First-principles data

- unimolecular decomposition InCl2(OH2)⁻ → Cl⁻ + InCl(OH2) in vacuum: ωB97M-V//ωB97X-D3(BJ) (remark: not checked against measurements) dissociation energy D_0 1.72 eV
- the gas-phase dissociation InMe2(SMe)⁻ → InMe(SMe)⁻ + CH3: ωB97M-V//ωB97X-D3(BJ) (remark: not checked against measurements) dissociation energy D_0 1.39 eV
- the gas-phase dissociation Ta(SiMe3)Cl4⁺ (rearranged) → TaCl4 + SiMe3⁺: ωB97M-V//ωB97X-D3(BJ) (remark: not checked against measurements) dissociation energy D_0 1.07 eV
- gas-phase dissociation Si(tBu)F3⁺ → SiF3 + tBu⁺: ωB97M-V//ωB97X-D3(BJ) (remark: not checked against measurements) dissociation energy D_0 0.74 eV
- reaction Fe(CO)(NO)⁺(g) → Fe(NO)(g) + CO⁺(g): ωB97M-V//ωB97X-D3(BJ) (remark: not checked against measurements; a ground state's spin is unsure; spin-contaminated) dissociation energy D_0 8.50 eV
- the gas-phase dissociation GeMe2Br⁺ → GeMeBr + CH3⁺: ωB97M-V//ωB97X-D3(BJ) (remark: not checked against measurements) dissociation energy D_0 4.57 eV
- gas-phase dissociation NbMe3⁺ → NbMe2⁺ + CH3: ωB97M-V//ωB97X-D3(BJ) (remark: not checked against measurements) dissociation energy D_0 3.03 eV
- the gas-phase dissociation ScEtCl2⁻ (rearranged) → ScEtCl + Cl⁻: ωB97M-V//ωB97X-D3(BJ) (remark: not checked against measurements) dissociation energy D_0 3.01 eV